Calculated properties

Compound & System & Functional & Remark & Result \\
\hline
aluminum nitride & N-Si pair (N_i–Si_Al), charge -1, spin 1/2, about C1 symmetry, nucleus: N with 3 Al at 1.84 to 1.95 Å and 1 Si at 1.85 Å, 1.85 Å from the atom with the most spin & PBEsol on HSE06 geometries & this charge is never the stable one & ¹⁴N isotropic hyperfine coupling constant 32.5 MHz; ¹⁴N anisotropic hyperfine constant b (A∥ = a + 2b) 2.48 MHz; Voronoi spin population of the atom 0.065 electrons \\
c-boron nitride & vacancy-Be pair (V_N–Be_B), charge +1, spin 1/2, about C3v symmetry, nucleus: N with 4 B at 1.49 to 1.61 Å, 1.49 Å from the atom with the most spin, mean of 3 alike & DD-PBE0 on HSE06 geometries & - & ¹⁴N isotropic hyperfine coupling constant 0.00 MHz; ¹⁴N anisotropic hyperfine constant b (A∥ = a + 2b) 1.17 MHz; ¹⁴N quadrupole coupling constant e²qQ/h -0.48 MHz; Voronoi spin population of the atom 0.017 electrons \\